Formula; Case; Functional; Remark; ΔG of reaction at 25 °C, 1 bar per gas [eV]; ΔG of reaction at 400 °C, 1 bar per gas [eV]; ΔG of reaction at 900 °C, 1 bar per gas [eV]
amorphous phase of Zn2SiO4; reaction Si-O + CH3OH → Si-OCH3 + H-O of one molecule with one Si-O bond, at one 1.66 Å bond picked as typical, with the attacked Si bonded to 4 O, and the leaving O to 2 Si and 1 Zn at angles of 120° and 121° to the bond; r2SCAN+rVV10; "this method missed its lab check on reaction energies; a learned potential made the glass; other bonds change too; the search is unsure in glasses with a metal; includes a lasting rearrangement of the glass"; 2.93; 3.69; 4.65